According to DFT-r2SCAN, the 102 O atoms in a-InZnO (In:Zn = 5:1) (defect-free, quenched sample 5) (remark: not checked against measurements; a learned potential made the glass) has a mean initial-state O 1s binding-energy shift (of the 6 bonded to 2 In and 1 Zn, relative to the mean of all) of -0.36 eV, a mean initial-state O 1s binding-energy shift (of the 7 bonded to 2 In and 2 Zn, relative to the mean of all) of -0.03 eV, a mean initial-state O 1s binding-energy shift (of the 22 bonded to 3 In, relative to the mean of all) of -0.27 eV, a mean initial-state O 1s binding-energy shift (of the 28 bonded to 3 In and 1 Zn, relative to the mean of all) of 0.09 eV and a mean initial-state O 1s binding-energy shift (of the 38 bonded to 4 In, relative to the mean of all) of 0.16 eV.
At the DFT-r2SCAN level, the 12 O atoms (those within 4 Å of the defect) at interstitial H (charge -1; as H on metal; nearest metals Zn at 1.7 Å, Ga at 1.9 Å, Ga at 2.8 Å, In at 2.8 Å and Zn at 2.9 Å) in amorphous phase of In-Ga-Zn-O with 1:3:6 cation stoichiometry (remark: not checked against measurements; a learned potential made the glass; usually not the lowest form at this charge; without the cell's charged background, about 0.2 eV higher per unit of positive charge) shows a mean initial-state O 1s binding-energy shift (relative to the same atoms without the defect) of -0.08 eV.
According to DFT-r2SCAN, the 9 O atoms (those within 4 Å of the defect) at an O vacancy (charge 0; the missing O was bonded to 1 In and 3 Zn; nearest metals Zn at 1.5 Å, In at 1.9 Å, Zn at 2.3 Å, Zn at 2.5 Å and Zn at 3.7 Å) in amorphous In-Ga-Zn oxide (In:Ga:Zn = 2:1:2) (remark: not checked against measurements; a learned potential made the glass) has a mean initial-state O 1s binding-energy shift (relative to the same atoms without the defect) of -0.09 eV.
At the DFT-r2SCAN level, the 12 O atoms (those within 4 Å of the defect) at an O vacancy holding one H (charge +1; as H on metal; the missing O was bonded to 2 Ga and 1 Zn; nearest metals Ga at 1.8 Å, Zn at 2.0 Å, Ga at 3.1 Å, Ga at 3.5 Å and Zn at 3.6 Å) in a-GaZnO (Ga:Zn = 1:1) (remark: not checked against measurements; a learned potential made the glass; without the cell's charged background, about 0.2 eV higher per unit of positive charge) shows a mean initial-state O 1s binding-energy shift (relative to the same atoms without the defect) of 0.06 eV.
According to DFT-r2SCAN, the 13 non-hydroxyl O atoms (those within 4 Å of the defect) at interstitial H (charge -1; as a hydroxyl; nearest metals Ga at 2.6 Å, Ga at 2.7 Å, In at 2.9 Å, Ga at 3.0 Å and Ga at 3.4 Å) in amorphous InGaZnO4 (remark: not checked against measurements; a learned potential made the glass; metals trap two of the electrons, and in HSE06 such forms are almost never as stable as charge +1; includes a lasting rearrangement of the glass; without the cell's charged background, about 0.2 eV higher per unit of positive charge) has a mean initial-state O 1s binding-energy shift (relative to the same atoms without the defect) of 0.00 eV.
According to DFT-r2SCAN, the 10 O atoms (those within 4 Å of the defect) at an O vacancy (charge 0; the missing O was bonded to 5 Zn; nearest metals Zn at 1.9 Å, Zn at 2.0 Å, Zn at 2.1 Å, Zn at 2.4 Å and Zn at 2.6 Å) in a-GaZnO (Ga:Zn = 1:5) (remark: not checked against measurements; a learned potential made the glass) has a mean initial-state O 1s binding-energy shift (relative to the same atoms without the defect) of 0.10 eV.
At the DFT-r2SCAN level, the 14 non-hydroxyl O atoms (those within 4 Å of the defect) at interstitial H (charge -1; as a hydroxyl; nearest metals Ga at 2.4 Å, Ga at 2.5 Å, Ga at 2.6 Å, Ga at 2.6 Å and Ga at 2.9 Å) in non-crystalline Ga2O3 (remark: not checked against measurements; a learned potential made the glass; metals trap two of the electrons; includes a lasting rearrangement of the glass; without the cell's charged background, about 0.2 eV higher per unit of positive charge) shows a mean initial-state O 1s binding-energy shift (relative to the same atoms without the defect) of -0.13 eV.
At the DFT-r2SCAN level, the 13 O atoms (those within 4 Å of the defect) at an O vacancy (charge 0; the missing O was bonded to 1 In and 2 Ga; nearest metals In at 1.6 Å, Ga at 1.8 Å, Ga at 2.1 Å, In at 2.9 Å and In at 3.6 Å) in amorphous phase of In-Ga-Zn-O with 2:3:1 cation stoichiometry (remark: not checked against measurements; a learned potential made the glass) shows a mean initial-state O 1s binding-energy shift (relative to the same atoms without the defect) of 0.03 eV.
At the DFT-r2SCAN level, the 12 non-hydroxyl O atoms (those within 4 Å of the defect) at interstitial H (charge -1; as a hydroxyl; nearest metals Ga at 2.4 Å, Ga at 2.5 Å, Ga at 2.6 Å, Ga at 2.6 Å and In at 2.8 Å) in a-InGaO (In:Ga = 1:2) (remark: not checked against measurements; a learned potential made the glass; metals trap two of the electrons, and in HSE06 such forms are almost never as stable as charge +1; includes a lasting rearrangement of the glass; without the cell's charged background, about 0.2 eV higher per unit of positive charge) shows a mean initial-state O 1s binding-energy shift (relative to the same atoms without the defect) of -0.17 eV.
At the DFT-r2SCAN level, the 12 O atoms (those within 4 Å of the defect) at interstitial H (charge -1; as H on metal; nearest metals Zn at 1.6 Å, Zn at 1.7 Å, Ga at 2.5 Å, Zn at 2.5 Å and Ga at 3.0 Å) in amorphous phase of In-Ga-Zn-O with 2:1:3 cation stoichiometry (remark: not checked against measurements; a learned potential made the glass; usually not the lowest form at this charge; without the cell's charged background, about 0.2 eV higher per unit of positive charge) shows a mean initial-state O 1s binding-energy shift (relative to the same atoms without the defect) of 0.01 eV.